{"formula": "MgSn₂O₅", "sg": "Cmcm", "xc": "an optimally tuned hybrid (PBE-based)", "tuned share of exact exchange at short range [%]": 28.3, "spread of the Wannier function that it's tuned on [Å²]": 0.91}
{"formula": "LuGaO3", "sg": "P63cm", "xc": "an optimally tuned hybrid (PBE-based)", "tuned share of exact exchange at short range [%]": 28.4, "spread of the Wannier function that it's tuned on [Å²]": 1.13}